rSCAN run on ordered Hf₀.₇₅Ti₀.₂₅O₂ (space group Pmmm, no. 47) (remark: doubtful: it includes the strain energy of another functional's geometry) finished: ΔEf = -3.5 eV per atom
DFT (r2SCAN) run on zirconium mononitride (ZrN) (space group P6₃/mmc, no. 194) finished: ΔEf = -1.9 eV per atom; vs experiment: ZrN (fcc metal lattice, Fm-3m): formation enthalpy = -365.3 kJ/mol (298 K)
DFT (PBE) run on ordered Hf₀.₅Zr₀.₅SiO₄ (space group Pm, no. 6) finished: ΔEf = -2.9 eV per atom
DFT (PBEsol) run on Sb₂GaP₃ (space group P3m1, no. 156) (remark: doubtful: it includes the strain energy of another functional's geometry) finished: ΔEf = 0.1 eV per atom
LAK run on WTiSi₂ (space group Pmc2₁, no. 26) (remark: doubtful: it includes the strain energy of another functional's geometry) finished: ΔEf = -0.3 eV per atom
DFT (r2SCAN) run on CdHgZnTe₃ (space group Imm2, no. 44) finished: ΔEf = -0.4 eV per atom
DFT (PBE) run on ordered Ge₀.₂₅Si₀.₇₅O₂ (space group P312, no. 149), P312 order with 50% unlike pairs (remark: doubtful: it includes the strain energy of another functional's geometry) finished: ΔEf = -2.5 eV per atom
PBE+D3(BJ) run on ordered Ta₀.₂₅Nb₀.₇₅O₂ (space group P2/m, no. 10) finished: ΔEf = -2.3 eV per atom
DFT (PBEsol) run on Pd₂CdAl₃ (space group Fmm2, no. 42) finished: ΔEf = -0.5 eV per atom
PBE+D3(BJ) run on TiSSe (space group P63mc) finished: ΔEf = -1.1 eV per atom
MACE-MPA-0 (machine-learned potential) run on ordered Mg₀.₅Cd₀.₂₅Zn₀.₂₅O (space group P3m1, no. 156), P3m1 order with 10% unlike pairs finished: ΔEf = -2.0 eV per atom
DFT (r2SCAN) run on Pb2CuMgO4 (space group P4/mmm) finished: ΔEf = -1.0 eV per atom
DFT (r2SCAN) run on Ga₂AlP₃ (space group P6₃mc, no. 186) finished: ΔEf = -0.6 eV per atom
SevenNet-l3i5 (machine-learned potential) run on ordered CuIn₀.₅Al₀.₅O₂ (space group P3̄1m, no. 162) finished: ΔEf = -1.6 eV per atom
vdW-DF-cx run on RuCo₆ (space group Cmcm, no. 63) (remark: doubtful: it includes the strain energy of another functional's geometry) finished: ΔEf = 0.4 eV per atom
DFT (PBEsol) run on Ga₃PSb₂ (space group P3m1, no. 156) finished: ΔEf = -0.1 eV per atom